MgCd2ZnTe4 [Cm] by PBE => electron band mass 0.09 mₑ
hexagonal La₂LuAlO₆ (lanthanum lutetium aluminum oxide) [P6̄m2] by optB88-vdW => electron band mass 0.44 mₑ
MoSe₂ (molybdenum diselenide), ultrathin sheet, in-plane strain: +2.25%, biaxial by r2SCAN => electron band mass 0.44 mₑ
orthorhombic BrF₃ (bromine trifluoride) [Cmc2₁], +2% strain applied along the [001] axis by r²SCAN+D3(BJ) (remark: doubtful) => electron band mass 1.58 mₑ